DFT results

Calculations on In$_2$Ga$_2$Sb$_3$P in R3m with PET-MAD-S 1.6 (machine-learned potential) (remark: doubtful: the cell and its end members may not have kept one structure) yield a mixing energy relative to InGaP$_2$ and InGaSb$_2$ in the R3m structure of 83.64 meV atom⁻¹.
With DFT-PBEsol, we obtain for InGaSbP in R3m (remark: doubtful: it includes the strain energy of another functional's geometry) a mixing energy relative to InGaP$_2$ and InGaSb$_2$ in the R3m structure of 120.9 meV atom⁻¹.